Computed values

With B2GP-PLYP-D3(BJ)//ωB97X-D3(BJ), we obtain for electron-impact ion-pair formation from gas-phase VOCl₂ giving VCl₂⁺ and O⁻ (remark: not checked against measurements) a 0 K thermochemical threshold energy of 13.84 eV.
Calculations on the reaction AsH2C(CH3)3(g) → AsHC(CH3)3* + H* (dissociative adsorption) at neighbouring atoms of two dimers in one row (bare Si and bare Si) on bare silicon (001) wafer surface, 2×1 reconstructed (surface cell area 2.36 nm²) with transition-state theory on r2SCAN+rVV10 (remark: this method missed its lab check on barriers; the path was followed in a higher electronic state) yield a log10 of the rate constant in s⁻¹ from the adsorbed state at 400 °C of 11.0, a log10 of the rate constant in s⁻¹ from the adsorbed state at 600 °C of 11.5, a log10 of the rate constant in s⁻¹ from the adsorbed state at 800 °C of 11.7 and a log10 of the rate constant in s⁻¹ from the adsorbed state at 1000 °C of 11.9.
With r2SCAN+rVV10, we obtain for NEt3 adsorbed on β-Si3N4(0001) with 6.0 NH2 and 6.0 NH per nm² (non-dissociative adsorption, θ = 0.67 nm⁻²) an adsorption-induced deformation energy of the surface of 0.01 eV, an adsorbate contribution to the deformation energy of 0.02 eV, an interaction energy between the deformed adsorbate and the deformed surface of -0.60 eV and a dispersion component of the adsorption energy from the nonlocal correlation functional of -0.37 eV.
Calculations on an isolated system of one neutral sulfur atom and one neutral gold atom (lowest state found, classical two-body scattering using the repulsive portion of V(R), COM collision energy) with scalar-relativistic r2SCAN (remark: not checked against measurements) yield a σMT(E = 100 eV) of 4.07 Å², a σMT(E = 300 eV) of 2.60 Å², a σMT(E = 1000 eV) of 1.42 Å² and a σMT(E = 3000 eV) of 0.722 Å².